First-principles data

According to r2SCAN+rVV10 with HSE06 band edges, a Nb3Sn(100) (Pm-3n)/Bi2TeO6(010) (Cmce) Schottky contact (remark: this method failed a lab check: a barrier's change between two metals on one substrate) has an n-type SBH of 0.183 eV and a p-type SBH of 2.78 eV.
At the r2SCAN+rVV10 with HSE06 band edges level, Fm-3m Pt(100) on Cmcm Sr2Ta2O7(010), fit 2 (remark: this method failed a lab check: a barrier's change between two metals on one substrate) shows an n-type SBH of 1.16 eV and a p-type SBH of 3.20 eV.
According to r2SCAN+rVV10, SiSe2(010) (Ibam) on Sr2Ta2O7(010) (Cmcm) has a work of separation (WoS) of 0.271 J m-2, a shortest distance across the interface of 3.08 Å and an interface dipole of -0.445 eV.
According to r2SCAN, Hf2C (P42/mnm) has a calculated bandgap of 0.00 eV.
At the r2SCAN+rVV10 level, Cu(110) (Fm-3m) on Ba3P4(100) (Fdd2) shows a shortest distance across the interface of 2.21 Å and an interface dipole of 1.54 eV.
According to r2SCAN+rVV10, InAs(110) (F-43m) on SiO2(01-11) (P3221) has a work of separation (WoS) of 0.361 J m-2, a shortest distance across the interface of 1.81 Å and an interface dipole of -0.544 eV.
At the r2SCAN with HSE06 band edges level, Ba on InAs(001) (remark: this method failed a lab check: a barrier's change between two contacts on one III–V crystal; this method failed a lab check: a barrier's change between two nitrides or other such compounds on Si or Ge) shows an n-type SBH of -0.683 eV and a p-type SBH of 0.933 eV.
According to r2SCAN, BP(001) covered by LaSi has an energy per unit interface area of 0.363 J m-2.